1. [Ce(C$_2$H$_3$O$_2$)(H$_2$O)$_7$]²⁺ = [Ce(C$_2$H$_3$O$_2$)(OH)(H$_2$O)$_5$]⁺ + H$_2$O + H⁺ (aqueous), ligand, in any protonation state: acetate: LC-ωPBE-D3(BJ)/SMD//B3LYP-D4 with no outer waters and a literature proton hydration energy (remark: the same calculation in ωB97M-V/SMD missed its lab check; the method's mean absolute error on like measurements is 4.1 log units) pKa value at 25 °C 9.7
2. the aqueous equilibrium [MoO2Cl2(OH)(H2O)]⁻ ⇌ [MoO3Cl2(H2O)]²⁻ + H⁺: r2SCAN-D4/SMD//B3LYP-D4 with no outer waters and a literature proton hydration energy (remark: the same calculation in ωB97M-V/SMD missed its lab check; the method's mean absolute error on like measurements is 4.0 log units) pKa value at 25 °C 6.6
3. aqueous-phase deprotonation step [MoO$_2$(C$_2$H$_4$NO$_2$)(C$_2$H$_5$NO$_2$)(OH)] → [MoO$_3$(C$_2$H$_4$NO$_2$)(C$_2$H$_5$NO$_2$)]⁻ + H⁺, ligand, in any protonation state: glycinate: ωB97M-V/SMD//B3LYP-D4 with no outer waters and a literature proton hydration energy (remark: this method missed its lab check; the method's mean absolute error on like measurements is 4.1 log units) pKa value at 25 °C 5.1, ΔG° of reaction at 25 °C 28.8 kJ mol⁻¹
4. acid-base equilibrium [SbCl$_2$(OH)$_2$]⁻ + H$_2$O ⇌ H⁺ + [SbCl$_2$(OH)$_3$]²⁻ in water: PBE0-D3(BJ)/SMD//B3LYP-D4 with no outer waters and a literature proton hydration energy (remark: the same calculation in ωB97M-V/SMD missed its lab check; the method's mean absolute error on like measurements is 4.1 log units) pKa value at 25 °C 13.9